{"compound": "hexagonal Hf3CoPd2Zn3", "space_group": "P-62m, no. 189", "method": "r²SCAN", "plasma frequency [eV]": 2.20, "rms Fermi velocity [×10⁵ m/s]": 3.23, "resistivity times mean free path [×10⁻¹⁶ Ω m²]": 33.7, "lowest plasma frequency [eV]": 1.65, "highest plasma frequency [eV]": 3.02, "resistivity times mean free path along best axis [×10⁻¹⁶ Ω m²]": 20.1}
{"compound": "tetragonal LiNbPt6", "space_group": "P4/mmm, no. 123", "method": "r²SCAN", "plasma frequency [eV]": 4.33, "rms Fermi velocity [×10⁵ m/s]": 4.01, "resistivity times mean free path [×10⁻¹⁶ Ω m²]": 11.6, "lowest plasma frequency [eV]": 3.71, "highest plasma frequency [eV]": 4.61, "resistivity times mean free path along best axis [×10⁻¹⁶ Ω m²]": 10.6}